First-principles data

rock-salt TiN [Fm-3m], (100) surface by DFT-PBEsol => workfunction 2.94 eV; vs expt.: TiN (Fm-3m): work function 4.5 eV (approximate value)
Ca₃Mg₇Pt₄(112) slab [C2/m, #12] by DFT-r2SCAN => workfunction 3.52 eV
YNi₃Sn₂ [P6/mmm, #191] by DFT-r2SCAN => formation energy -0.32 eV per atom
Gd₂BeSi₃(111) slab [Fmmm, #69] by RPBE => RPBE adsorption energy of H -0.44 eV
Ag₂CuAsSe₄ [I4̄, #82] by r2SCAN+rVV10 => minimum anti-site pair energy 0.11 eV
MgBe15Sn16P32 [P-4], (112) surface by DFT-r2SCAN (remark: may be polar) => surface formation energy 1.04 J/m2
Sc₂MgHf [P6̄m2, #187] by DFT-r2SCAN (remark: the magnetic order is undecided) => maximum atomic magnetic moment μ_max 0.29 μ_B, volume magnetization μ_0M 0.00 T, magnitude of the spin polarisation P at the Fermi energy 0.00 %, energy of the lowest non-ferromagnetic order relative to the ferromagnetic state -1 meV per magnetic atom
V₄W₅Mo₂ [C2/m, #12] by DFT-r2SCAN => formation energy -0.10 eV per atom